Q: What does HSE give for a C vacancy near the interface of SiO2 on 4H-SiC(11-20) (0.8 Å into the 4H-SiC from interface 2, at a site bonded to 1 O + 3 Si) (remark: one site in one model; shallow levels aren't counted; the defect moves or rebonds away from this site; includes a wider rearrangement of the stack; a charge may be bound only by the small cell)?
A: The stable charge with the Fermi level at the VBM of 4H-SiC is 2 e and the stable charge with the Fermi level at the CBM of 4H-SiC is -4 e.